Computed values

DFT-HSE06 gives intermetallic Ir2NiAu2 (R-3m) a total magnetic moment per atom of 0.14 μB/atom.
HISS+SOC gives intermetallic HfNiCuIn (F-43m) (-2% isotropic strain within the (001) plane) a theoretical band gap Eg of 0.00 eV.